Task: estimate the RPBE result for P diffusion along the (21-31) twin boundary in hcp Ru (remark: the same calculation in r2SCAN missed its lab check).
Answer: P interstitial(cy) migration barrier along [-12-1-3] 1.38 eV and migration barrier of the P interstitial or interstitialcy (in the plane, perpendicular to [-12-1-3]) 2.04 eV